La2Ni4GaSi3 (P-4m2), neutral Si vacancy (V_Si) (4-fold site), simulation box of 30 atoms by OFR2 => electronic density of states near the Fermi level (within about 0.4 eV) 0.770 states/eV per atom
Pt6ZnSb (Fm-3m), neutral Zn vacancy (V_Zn), simulation box of 32 atoms by r2SCAN+rVV10 => electronic density of states near the Fermi level (within about 0.4 eV) 0.575 states/eV per atom
Ir3InB (Pm-3m) by DFT-HSE06 => electronic density of states near the Fermi level (within about 0.4 eV) 0.319 states/eV per atom
SrAuCuGe2 (I-4m2) by DFT (LDA) => electronic density of states near the Fermi level (within about 0.4 eV) 0.333 states/eV per atom
V2TaMoS8 (Pmm2), As-on-S substitution (As_S) (site 4 of 4), 1 of 16 replaced by r2SCAN+rVV10 => electronic density of states near the Fermi level (within about 0.4 eV) 0.345 states/eV per atom, degree of spin polarisation around E_F 10.62 %, cell spin magnetic moment 2.92 μB, largest on-site spin moment 1.112 μB
LaScGa6 (P4/mmm), Sn-on-Ga substitution (Sn_Ga) (next to 8 Ga and 4 La), 1 of 24 replaced by HSE12s => electronic density of states near the Fermi level (within about 0.4 eV) 0.360 states/eV per atom
Ba3Zn2Sn2 (C2/m), neutral Sn self-interstitial (Sn_i), simulation box of 28 atoms by DFT-r2SCAN => electronic density of states near the Fermi level (within about 0.4 eV) 0.539 states/eV per atom
HfFe2Ni3 (Imm2) by rVV10 => electronic density of states near the Fermi level (within about 0.4 eV) 0.999 states/eV per atom, degree of spin polarisation around E_F -46.38 %, largest on-site spin moment 2.151 μB
NiCu2Al (P4/mmm), Zn substituting for Al, 12.5% Zn by AM05 => electronic density of states near the Fermi level (within about 0.4 eV) 0.409 states/eV per atom
ZrCu4Al8 (C2/m), Ga-on-Al substitution (Ga_Al) (12-fold site), 1 of 16 replaced by r2SCAN+D3(BJ) => electronic density of states near the Fermi level (within about 0.4 eV) 0.312 states/eV per atom
Nb4AlC3 (P63/mmc) by vdW-DF3-opt2 => electronic density of states near the Fermi level (within about 0.4 eV) 0.321 states/eV per atom
WTi3C4 (I4/mmm), Re-on-W substitution (Re_W), 1 of 4 replaced by r2SCAN+SOC => electronic density of states near the Fermi level (within about 0.4 eV) 0.273 states/eV per atom
TaWS4 (Pmmn) by r2SCAN+D3(BJ)-ATM => electronic density of states near the Fermi level (within about 0.4 eV) 0.394 states/eV per atom
RuPtO4 (P21/c) by DFT-PBEsol => electronic density of states near the Fermi level (within about 0.4 eV) 0.479 states/eV per atom
Sc9Al3O2 (P-3m1), Co-on-Al substitution (Co_Al) (site 1 of 2), 16.7% Co doping by AM05 => electronic density of states near the Fermi level (within about 0.4 eV) 0.829 states/eV per atom, degree of spin polarisation around E_F -1.15 %, cell spin magnetic moment 0.426 μB, largest on-site spin moment 0.788 μB
4Hb-TaS2, Gd-on-Ta substitution (Gd_Ta) (site 1 of 2), 1 of 12 replaced by OFR2 => electronic density of states near the Fermi level (within about 0.4 eV) 0.511 states/eV per atom, degree of spin polarisation around E_F -5.03 %, cell spin magnetic moment 9 μB, largest on-site spin moment 6.645 μB
Ti2CuAl3 (P3m1), neutral Ti vacancy (next to 6 Al and 6 Ti), 24-atom cell by OFR2 => electronic density of states near the Fermi level (within about 0.4 eV) 0.714 states/eV per atom
Ti2Pd2InGa (P-6m2) by DFT-r2SCAN => electronic density of states near the Fermi level (within about 0.4 eV) 0.684 states/eV per atom
In5Sn2Bi4 (P2/m), neutral Bi-on-In antisite (site 2 of 3), 33-atom cell by DFT-HSE06 => electronic density of states near the Fermi level (within about 0.4 eV) 0.435 states/eV per atom
PtPdAl (Pnma), neutral Al vacancy, 24-atom cell by rev-vdW-DF2 => electronic density of states near the Fermi level (within about 0.4 eV) 0.388 states/eV per atom
ZrTiV2N4 (R-3m) by DFT-PBEsol => electronic density of states near the Fermi level (within about 0.4 eV) 0.622 states/eV per atom, VRH shear modulus G 168.5 GPa, E_Hill 426.9 GPa, c11 510.2 GPa, c12 181.4 GPa, c13 217.6 GPa
Hf3TiC4 (C2/m), Zr-on-Ti substitution (Zr_Ti), 1 of 6 replaced by DFT-HSE06 => electronic density of states near the Fermi level (within about 0.4 eV) 0.102 states/eV per atom
γ′-TaCo3, Sn-on-Ta substitution (Sn_Ta), 1 of 8 replaced by DFT-r2SCAN => electronic density of states near the Fermi level (within about 0.4 eV) 0.879 states/eV per atom
Sc5SbSe4 (C2/m) by DFT-HSE06 => electronic density of states near the Fermi level (within about 0.4 eV) 0.446 states/eV per atom